As measured, Si3N4 (amorphous) has an electron affinity of 2.1 eV. When a (0001) slab of beta-Si3N4 (P6_3/m, #176) (5.8-Å-thick slab) is calculated with DFT (PBEsol), the electron affinity is 3.9 eV.
When a (10-10) film of Pd (thickness ≈ 14 Å, Ag substituted for the outermost Pd) is calculated with PW91, the work function is 4.8 eV.
When potassium niobium oxide (K3NbO8) (I-42m, #121) is calculated with PBE0@PBE, the computed widest gap near the Fermi level is 5.841 eV and the computed gap between filled and empty levels is 5.841 eV.
When As_{Se} (next to 1 Mo and 2 Ta) in a sheet of tantalum molybdenum selenide (TaMoSe4) (1 out of 24) is calculated with DFT (PBE), the substitution energy is 1.7 eV.